According to HSE06, HfAg3S4 [P-43m] has an incompressibility of 23 GPa. According to r²SCAN, K2CoF2Br2 [C2/m] has a total magnetic moment per atom of 0.43 μ_B/atom. According to PBEsol, In4AlAsSb4 [R3m] has a V/N of 32.2 A^3/atom. According to SG4, Sc6AgAuIn4 [I4/mmm] has a heat of formation of -0.52 eV per atom.